Calculated properties

compound; symmetry; system; functional; result; observed
HgZnMgO3; P2/m; -1% uniaxial strain along [001]; r²SCAN; "lowest ω_opt(Γ) (< 0 if imaginary) 67.18 cm⁻¹; mean electronic dielectric constant ε∞ 5.507; direction-averaged n(0) 2.347"; -
Co2LuGe2; I4/mmm; -3% uniaxial strain along [001]; HISS; lowest ω_opt(Γ) (< 0 if imaginary) 120.0 cm⁻¹; -
K2ThCu2S4; C2/m; at 4.5 GPa; r²SCAN; lowest ω_opt(Γ) (< 0 if imaginary) 82.75 cm⁻¹; -
Zn4CuLiLa2; Amm2; -; PBEsol; lowest ω_opt(Γ) (< 0 if imaginary) 60.65 cm⁻¹; -
ZnAgAuHf; F-43m; -; PBEsol; lowest ω_opt(Γ) (< 0 if imaginary) 101.4 cm⁻¹; -
wurtzite BeO; P63mc; -; PET-OMAD-S+D3(BJ) (machine-learned potential); "lowest ω_opt(Γ) (< 0 if imaginary) 301.1 cm⁻¹; average κL at 300 K 389.1 W/(m K); lattice thermal conductivity perpendicular to the c axis at 300 K 389.8 W/(m K); κph ∥ c at 300 K 387.6 W/(m K); isotropic average of the lattice thermal conductivity tensor at 300 K in the absence of isotopic disorder 396.8 W/(m K)"; thermal conductivity 250 W/(m K) (wurtzite, ceramic), thermal conductivity 370 W/(m K) (bromellite, in the basal plane), thermal conductivity 270 W/(m K) (ceramic, 298 to 573 K)
FeRuZrSc; F-43m; -2.25% biaxial strain in the (001) plane; PBEsol; lowest ω_opt(Γ) (< 0 if imaginary) 178.7 cm⁻¹; -
ordered Zr0.5Ti0.5SeTe; P3m1; -0.5% uniaxial strain along [11-20]; rVV10; lowest ω_opt(Γ) (< 0 if imaginary) 23.85 cm⁻¹; -